Task: estimate the PBE result for KCeHg₄ in F4̄3m, no. 216.
Answer: volume 28.1 Å³/atom

Q: What does HSE06 give for Ba₂Pt in R3̄m, no. 166 (non-spin-polarized)?
A: The formation energy is -0.70 eV/atom.